Simulation summary

[PET-OMAD-S (machine-learned potential)] NbAg in Pm-3m: E_form = 0.53 eV/atom
[PBEsol] ordered ZnSe0.875Te0.125 in R3m, -0.75% uniaxial strain parallel to [0001]: hole effective mass (harmonic mean over directions) = 0.277 m_e, strain-induced change in total energy = 0.431 meV per atom, applied uniaxial stress (σ > 0 for tension) = -0.723 GPa
[SevenNet-l3i5 (machine-learned potential)] hexagonal nickel selenide (remark: doubtful: it includes the strain energy of another functional's geometry): E_form = -0.24 eV/atom; vs expt.: NiSe (phase not stated): formation enthalpy -14.1 kcal/mol (298 K)
[revPBE] Al2B2N3Sb in Amm2, under 16 GPa pressure: DOS near EF (about ±0.2 eV) = 0.161 states/eV per atom
[PET-OMat-S (machine-learned potential)] Nb3WO8 in Cmmm, -1% biaxial strain in the (010) plane: average volume per atom = 12.2 Å^3/atom
[PBE+D3(BJ)] SbGaSe2Te in Pm, +4.5% uniaxial deformation along [100], cell otherwise fixed: mean nearest-neighbor separation = 2.641 angstrom, shortest Ga nearest-neighbour distance = 2.457 angstrom, longest Ga–neighbour distance in the first coordination sphere = 3.668 angstrom
[PBEsol] cesium lead chloride (CsPbCl3) in Amm2: E_form = -1.57 eV/atom
[PBEsol] molybdenum trioxide (MoO3), ultrathin sheet, in-plane εxx = εyy = +0.75%: hole effective mass (harmonic mean over directions) = 1.210 m_e, strain-induced change in total energy = 0.760 meV per atom, mean normal membrane stress (tension positive) = 1.260 N/m
[PBE] WNbTe4, ultrathin sheet: electron work function = 4.90 eV
[PBEsol] Ni5Ge3 in C2/c, -2% biaxial strain parallel to (100): average volume per atom = 11.8 Å^3/atom
[PW91] InScSe3 in P63/mmc: elastic tensor component C44 = 21.00 GPa, isotropic Poisson ratio (VRH) = 0.386
[r²SCAN+D3(BJ)] SI in Aea2: electron effective mass = 0.84 m_e
[LDA] ZrMoS8 in P422 (remark: doubtful: it includes the strain energy of another functional's geometry): E_form = -0.78 eV/atom
[PET-OMat-S (machine-learned potential)] Ni9Al3C in P4/mmm, +2.4% biaxial strain in the (001) plane, other dimensions held: strain-induced change in total energy = 15.64 meV per atom, average in-plane stress (σxx + σyy)/2 (tensile > 0) = 8.913 GPa
[PBEsol] RuIr4Co3 in P2, sheared by +6.75% between the [001] and [010] axes: mean nearest-neighbor separation = 2.546 angstrom, shortest Ir nearest-neighbour distance = 2.537 angstrom
[LDA] lead bromide (PbBr2) in Cmce, under biaxial strain of +3% in the (001) plane, other dimensions fixed: strain-induced change in total energy = 8.064 meV per atom, average in-plane stress (σxx + σyy)/2 (tensile > 0) = 1.220 GPa
[PBEsol] ordered Sn0.25Si0.25Ge0.5 in P31m, +3% biaxial strain parallel to (0001): average volume per atom = 26.1 Å^3/atom
[PBEsol] KLaTi2O6 in Fm-3m: bulk modulus B = 193 GPa
[PBEsol] WMoSeTe3, sheet (remark: doubtful): conduction band minimum below the vacuum level = 3.88 eV
[GW (G₀W₀@PBEsol)] ordered Sn0.5Si0.5O2 in Cmmm, -2% biaxial strain parallel to (001): calculated minimum direct band gap = 4.573 eV
[PBE] lutetium tantalate (LuTaO4) in Pc (remark: doubtful): electron effective mass = 1.75 m_e
[rVV10] ordered Sn0.5Ge0.5S0.25Se0.75, ultrathin sheet, in-plane εxx = εyy = +1% (remark: doubtful): E_vac − E_VBM = 4.32 eV
[LDA] W2MoS6 in P3m1, +1.5% biaxial strain parallel to (0001): calculated minimum direct band gap = 1.451 eV
[PBE] CeCu2Ge2 in I4/mmm, +0.75% biaxial strain in the (001) plane: maximum local spin moment = 0.588 Bohr magnetons, strain-induced change in total energy = 0.890 meV per atom, average in-plane stress (σxx + σyy)/2 (tensile > 0) = 1.067 GPa; vs expt.: unstrained CeCu2Ge2 (I4/mmm): ordered moment 0.74 μB (for Ce, incommensurate magnetic structure, neutron diffraction)